Calculated properties

| Crystal | Space group | System | Theory | Remark | Result |
|---|---|---|---|---|---|
| GaAs doped to 10^19.12 cm⁻³ with beryllium and grown at 1000 °C with the anion chemical potential a fraction 0.38 of the way from the anion-poor to the anion-rich limit | - | - | HSE (33% exact exchange) defect and phase energies in mass action | - | log10 of the solubility limit in cm⁻³ 20.04; chemical-potential supersaturation -0.482 eV |
| CdPbSb2As4P8 | Pnma | - | DFT-r2SCAN | - | volume 25 Å3/atom |
| SnSiO3 | R-3 | - | r2SCAN+rVV10 | - | magnetic moment 0.0 μ_B/atom |
| Na₂Eu₃ | C2/m | - | r2SCAN+rVV10 | - | crystallographic density Dx 4.12 g/cc; cohesion energy 1.85 eV/atom; D(EF) 0.809 per eV per atom |
| RbYO2 | I-42d | - | DFT-r2SCAN | - | formation enthalpy -2.8 eV/atom |
| Ba₃Pd₈ | P4̄m2 | - | DFT-r2SCAN | - | formation enthalpy -0.5 eV/atom |
| isolated Si center in polar HfO₂:Si for Δμ(O) = −2 eV | - | - | VASP (PBEsol, Makov-Payne) | Fermi level 2 eV below the conduction edge | defect formation energy 1.99 eV |
| ThNi₄In (110) surface | F4̄3m | - | RPBE | - | ΔE_O (RPBE) -0.74 eV |
| 600 °C-grown Ge with 10^20.18/cm³ Ga doping | - | - | Our DFT code (r2SCAN) | in holes, at the solubility limit | common logarithm of the doping limit per cubic centimetre 20.75 |
| RbBaSrPt (0001) surface | P3m1 | - | r2SCAN+rVV10 | - | surface energy per unit area 0.2 J/m^2 |
| LaRu2C2 | Fddd | - | DFT-r2SCAN | - | volume 14 Å3/atom |
| Na₂B₃N₃S (0001) surface | P321 | - | HSE06, with the vacuum from r2SCAN+rVV10 | - | ionization energy (HSE06) 3.95 eV; E_vac − EC (HSE06) 0.77 eV |
| Ir₅Ga₃B₂ | P4/mbm | - | DFT-r2SCAN | - | volume 13 Å3/atom |
| Pd2B | Pnnm | (010) surface | r2SCAN+rVV10 | - | surface energy per unit area 2.0 J/m^2 |
| BaIr2GeSi | I4mm | - | DFT-r2SCAN | - | formation enthalpy -0.8 eV/atom |
| LaRh | P63/mmc | - | DFT-PBE | - | computed energy band gap 0.0 eV |